Computed values

compound & case & theory & remark & Fermi contact term for ⁶⁹Ga [MHz] & axial hyperfine coupling constant b of ⁶⁹Ga (with A∥ = a + 2b) [MHz] \\
\hline
alpha-GaN & N$_\text{i}$-Fe$_\text{Ga}$ complex, charge 0, spin 2, about Cs symmetry, nucleus: Ga with 4 N at 1.94 to 1.96 Å, 3.16 Å from the atom with the most spin, mean of 2 alike & HSE06 hybrid DFT & the isotropic part lacks core polarization & 8.68 & 0.96 \\
β-Ga$_{2}$O$_{3}$ & Zr$_\text{Ga}$-Zn$_\text{Ga}$ complex, charge +1, spin 1/2, on the Ga site with 4 O at a mean 1.84 Å and the Ga site with 6 O at a mean 2.00 Å, about C1 symmetry, nucleus: Ga with 4 O at 1.83 to 1.88 Å, 3.25 Å from the atom with the most spin & DD-PBE0 on HSE06 geometries & the isotropic part lacks core polarization & -28.3 & 0.50 \\